Calculated properties

When Tl₂NbI₄Br₂ (C2/m, No. 12) is calculated with r2SCAN+rVV10, the me* (DOS) is 2.2 m0, the effective density of states in the conduction band at 300 K is 8e+19 cm⁻³, the ΔE to next CB (same spin) is 0.03 eV, the hole effective mass is 2.6 m0, the valence-band density-of-states effective mass is 2.9 m0 and the effective density of states at the valence band edge at 300 K is 1.2e+20 cm⁻³.
We ran r2SCAN+rVV10 on C₆H₁₄Mn₂N₂O₁₀P₂ (P2₁/c, No. 14) and found that its me* (DOS) is 11 m0, its effective density of states in the conduction band at 300 K is 8.9e+20 cm⁻³, its ΔE to next CB (same spin) is 0.00 eV, its hole effective mass is 29 m0, its valence-band density-of-states effective mass is 17 m0 and its effective density of states at the valence band edge at 300 K is 1.8e+21 cm⁻³.
When NiB₄O₇ (P6₅22, No. 179) is calculated with r2SCAN+U, the me* (DOS) is 5.5 m0, the effective density of states in the conduction band at 300 K is 3.2e+20 cm⁻³, the ΔE to next CB (same spin) is 0.00 eV, the hole effective mass is 27 m0, the valence-band density-of-states effective mass is 10 m0 and the effective density of states at the valence band edge at 300 K is 8.3e+20 cm⁻³.
When the cesium potassium copper arsenide Cs₃KCu₂As₂ (Pm, No. 6) is calculated with r2SCAN+rVV10, the me* (DOS) is 0.43 m0, the effective density of states in the conduction band at 300 K is 7e+18 cm⁻³, the energy separation to the next conduction band is 0.57 eV, the hole effective mass is 1.7 m0, the valence-band density-of-states effective mass is 1.7 m0 and the effective density of states at the valence band edge at 300 K is 5.7e+19 cm⁻³.
We ran r2SCAN+U on TiF₃ (titanium trifluoride) (Cmmm, No. 65) and found that its me* (DOS) is 3.0 m0, its effective density of states in the conduction band at 300 K is 1.3e+20 cm⁻³, its ΔE to next CB (same spin) is 0.02 eV, its hole effective mass is 11 m0, its valence-band density-of-states effective mass is 10 m0 and its effective density of states at the valence band edge at 300 K is 8.1e+20 cm⁻³.
We ran r2SCAN+rVV10 on Ca3BiP (Pnma) and found that its me* (DOS) is 0.35 m0, its effective density of states in the conduction band at 300 K is 5.1e+18 cm⁻³, its energy separation to the next conduction band is 0.00 eV, its hole effective mass is 0.64 m0, its valence-band density-of-states effective mass is 0.72 m0 and its effective density of states at the valence band edge at 300 K is 1.5e+19 cm⁻³.
We ran r2SCAN+U on the strontium lutetium chromium oxide Sr₂LuCrO₆ (C2/m, No. 12) and found that its me* (DOS) is 3.0 m0, its effective density of states in the conduction band at 300 K is 1.3e+20 cm⁻³, its ΔE to next CB (same spin) is 0.00 eV, its energy separation to the opposite-spin conduction band minimum is 0.96 eV, its hole effective mass is 4.1 m0 and its valence-band density-of-states effective mass is 4.6 m0.
When MnFeP₄O₁₂ (manganese iron cyclotetraphosphate) (C2/c, No. 15) is calculated with r2SCAN+U, the me* (DOS) is 25 m0, the effective density of states in the conduction band at 300 K is 3.2e+21 cm⁻³, the ΔE to next CB (same spin) is 0.00 eV, the valence-band density-of-states effective mass is 23 m0, the effective density of states at the valence band edge at 300 K is 2.7e+21 cm⁻³ and the splitting between the top valence band and the next same-spin band is 0.00 eV.